Simulation summary

Formula  System  Method  Remark  Result
tetragonal P42/nmc phase of Hf0.5Zr0.5O2 with Gd (12.5% of cation sites) and Ce (6.25% of cation sites), charge-balanced by vacancies on 3.12% of the O sublattice  fully relaxed Hf13Zr13Gd4Ce2O62 supercell, one special quasi-random structure  HSE  not checked against measurements; the tetragonal cell is distorted, and is tetragonal only on average; nearer to cubic than to tetragonal; 4f levels left out  theoretical band gap (counting any defect levels) 3.93 eV
Ce-substituted Pca2₁ ZrO2, 6.25% of cation sites  (001) thin film, +1% epitaxial strain, one Zr30Ce2O64 SQS supercell, lowest unconstrained path found for ferroelectric switching of 32 f.u.  HSE06 on r2SCAN+rVV10 geometries  -  theoretical band gap (at the transition state) 4.11 eV
O-doped rock-salt (Fm3̄m) Ga0.75Sc0.25N with 6.25% O on the anion sublattice and 2.08% charge-compensating vacancies on the cation sublattice  fully relaxed Ga35Sc12N45O3 supercell, one special quasi-random structure  r²SCAN  the same calculation in HSE06 missed its lab check  theoretical band gap (counting any defect levels) 2.65 eV
In-doped rutile TiO2 with 2 In replacing Ti and 1 O vacancy per 12 formula units  lowest-energy configuration found, zero stress, space group Pm  DD-PBE0 on r2SCAN+rVV10 geometries  not checked against measurements; the rutile cell can't hold a distortion that may lower it  theoretical band gap 3.41 eV
vacancy-compensated Mg-doped ZrO2 in the antipolar Pbca structure, 9.38% Mg on cation sites, 4.69% V_O on O sites  fully relaxed Zr29Mg3O61 supercell, one special quasi-random structure  HSE06 on r2SCAN+rVV10 geometries  not checked against measurements  theoretical band gap (counting any defect levels) 5.29 eV
antipolar orthorhombic (Pbca) HfO2 doped with 6.25 cat.% Si  in-plane cell vectors of the polar phase's (001) plane scaled by -2% biaxial strain, own orientation of lowest energy, one special quasi-random Hf30Si2O64 cell  r²SCAN  not checked against measurements  theoretical band gap (counting any defect levels) 4.44 eV
wurtzite AlN with Zn on 25% of the cation sites and Ta on 12.5% of the cation sites  stress-free, one quasi-random Al30Zn12Ta6N48 cell  r2SCAN+rVV10  the same calculation in HSE06 missed its lab check  theoretical band gap (counting any defect levels) 1.44 eV
polar orthorhombic (Pca21) HfO2 with Sc on 6.25% of the cation sites and compensating vacancies on 1.56% of the O sites  (001) film at -1% biaxial strain, one quasi-random Hf30Sc2O63 cell  LDA  not checked against measurements  theoretical band gap (counting any defect levels) 3.44 eV
wurtzite-type AlN with boron substituted on 12.5% and yttrium on 12.5% of the cation sites  fully relaxed Al36B6Y6N48 supercell, one special quasi-random structure  HSE  this method missed its lab check  theoretical band gap (counting any defect levels) 3.80 eV
polar Pca2₁ phase of HfO2 with 6.25 cat.% La and 6.25 cat.% Nb  fully relaxed Hf28La2Nb2O64 supercell, one special quasi-random structure  r2SCAN+rVV10  not checked against measurements  theoretical band gap (counting any defect levels) 3.48 eV
wurtzite Al0.75Sc0.25N with Si on 6.25% of the cation sites and compensating vacancies on 2.08% of the cation sites  (0001) film at +3% biaxial strain, one quasi-random Al32Sc12Si3N48 cell  HSE06 on r2SCAN+rVV10 geometries  this method missed its lab check  theoretical band gap (counting any defect levels) 3.89 eV
P42/nmc tetragonal HfO2, La on 12.5% of cation sites, compensating O vacancies on 3.12% of O sites  fully relaxed Hf28La4O62 supercell, one special quasi-random structure  HSE  not checked against measurements; the tetragonal cell is distorted, and is tetragonal only on average; nearer to cubic than to tetragonal  theoretical band gap (counting any defect levels) 5.64 eV
wurtzite-type GaN with calcium substituted on 4.17% and niobium on 2.08% of the cation sites  fully relaxed Ga45Ca2NbN48 supercell, one special quasi-random structure  LDA  the same calculation in HSE06 missed its lab check  theoretical band gap (counting any defect levels) 1.93 eV
monoclinic ZrO2, space group P21/c, with Al on 12.5% and Mo on 6.25% of cation sites  fully relaxed Zr26Al4Mo2O64 supercell, one special quasi-random structure  HSE  not checked against measurements; the monoclinic phase is strongly distorted  theoretical band gap (counting any defect levels) 3.74 eV
w-GaN:B with B at 8.33% of cation sites  (0001) film, biaxial strain ε = -1%, one quasi-random cation arrangement in a Ga44B4N48 cell  r2SCAN+rVV10  the same calculation in HSE06 missed its lab check  theoretical band gap (counting any defect levels) 2.62 eV
vacancy-compensated Mg-doped Hf0.5Zr0.5O2 in the antipolar Pbca structure, 3.12% Mg on cation sites, 1.56% V_O on O sites  in-plane cell vectors of the polar phase's (001) plane scaled by +2% biaxial strain, own orientation of lowest energy, one special quasi-random Zr16Hf15MgO63 cell  r2SCAN+rVV10  not checked against measurements  theoretical band gap (counting any defect levels) 4.32 eV
(La, Ga)-codoped ZrO2 in the antipolar Pbca structure (3.12% and 3.12% cation substitution, respectively, with compensating vacancies at 1.56% of O sites)  fully relaxed Zr30LaGaO63 supercell, one special quasi-random structure  LDA  not checked against measurements  theoretical band gap (counting any defect levels) 3.65 eV
anatase TiO2 with 2 N for O and 1 O vacancy in 8 formula units  lowest arrangement found, stress-free, space group C2/m  HSE06 on r2SCAN+rVV10 geometries  not checked against measurements  theoretical band gap 2.94 eV
P21/c Hf0.5Zr0.5O2 with 6.25% of the cations replaced by Y, charge-balanced by O vacancies at 1.56% site concentration  fully relaxed Hf15Zr15Y2O63 supercell, one special quasi-random structure  r2SCAN+rVV10  not checked against measurements  theoretical band gap (counting any defect levels) 4.13 eV
monolayer In2S3 in the α-In2Se3 structure  under -1% biaxial strain, relaxed from a polar initial structure, fourfold-coordinated metal at the bottom and sixfold-coordinated metal on top  HSE06 on r2SCAN+rVV10 geometries  not checked against measurements; another form is lower than the polar one  theoretical band gap 2.11 eV
antiparallel bilayer of MoS2 in AbA CbC stacking  sites labeled bottom to top, uppercase for anions and lowercase for cations  HSE06 on r2SCAN+rVV10 geometries  not checked against measurements  theoretical band gap 1.76 eV
monoclinic Hf0.5Zr0.5O2, space group P21/c, with Sc on 6.25% and W on 3.12% of cation sites  fully relaxed Zr15Hf14Sc2WO64 supercell, one special quasi-random structure  HSE  not checked against measurements  theoretical band gap (counting any defect levels) 3.96 eV
van der Waals stack of two oppositely oriented HfS2 monolayers in the AbC AcB arrangement  +4% in-plane biaxial strain, sites labeled bottom to top, uppercase for anions and lowercase for cations  HSE06 on r2SCAN+rVV10 geometries  not checked against measurements  theoretical band gap 2.37 eV
wurtzite AlN with Ca on 16.7% of the cation sites and Zr on 16.7% of the cation sites  (0001) film at -2% biaxial strain, one quasi-random Al32Ca8Zr8N48 cell  HSE06 on r2SCAN+rVV10 geometries  this method missed its lab check  theoretical band gap (counting any defect levels) 2.70 eV
w-AlN:La with La at 33.3% of cation sites  (0001) film, biaxial strain ε = -1%, one quasi-random cation arrangement in an Al32La16N48 cell  HSE06 on r2SCAN+rVV10 geometries  this method missed its lab check  theoretical band gap (counting any defect levels) 2.95 eV
Li-Ga codoped zincblende ZnO with 4.17% and 4.17% of the cations replaced, respectively  fully relaxed Zn44Li2Ga2O48 supercell, one special quasi-random structure  HSE06 on r2SCAN+rVV10 geometries  this method missed its lab check  theoretical band gap (counting any defect levels) 2.29 eV
w-Al0.75Sc0.25N:Y with Y at 16.7% of cation sites  (0001) film, biaxial strain ε = +2%, one quasi-random cation arrangement in an Al28Sc12Y8N48 cell  HSE06 on r2SCAN+rVV10 geometries  this method missed its lab check  theoretical band gap (counting any defect levels) 3.88 eV
wurtzite-type AlN with calcium substituted on 25% and tantalum on 12.5% of the cation sites  fully relaxed Al30Ca12Ta6N48 supercell, one special quasi-random structure  HSE06 on r2SCAN+rVV10 geometries  this method missed its lab check  theoretical band gap (counting any defect levels) 2.88 eV
GaN:Sc (8.33 cat%), layered hexagonal structure with the layers fixed flat  in-plane lattice fixed to that of wurtzite (0001) at +3% biaxial strain, one Ga44Sc4N48 special quasirandom structure  r2SCAN+rVV10  the same calculation in HSE06 missed its lab check  theoretical band gap (counting any defect levels) 2.05 eV
periodic (111) heterostructure of alternating B1-phase MgO and BeO layers  bilayer period of 4 + 2 cation planes, mechanically free, symmetry P1  HSE06 on r2SCAN+rVV10 geometries  not checked against measurements; the rock-salt cell is partly reconstructed; functionals give different space groups  theoretical band gap 6.10 eV
polar orthorhombic (Pca21) ZrO2 with Zn on 3.12% of the cation sites and compensating vacancies on 1.56% of the O sites  (001) film, biaxial strain ε = 0%, one quasi-random cation arrangement in a Zr31ZnO63 cell  GGA-PBEsol  not checked against measurements  theoretical band gap (counting any defect levels) 3.48 eV
Ce-substituted Pca2₁ HfO2, 12.5% of cation sites  (111) film, biaxial strain ε = 0%, one quasi-random cation arrangement in a Hf28Ce4O64 cell  LDA  not checked against measurements  theoretical band gap (counting any defect levels) 2.07 eV